Crystal, Space group, System, Functional, Average distance from each atom to its closest neighbor [Å], Slab thickness between the outermost nuclei [Å], min. internuclear distance [Å]
PdNiB (palladium nickel boride), "Pmn2_1, no. 31", "(100)-oriented surface, slab thickness = 7.7 Å", PBE, 1.989, 6.231, 1.930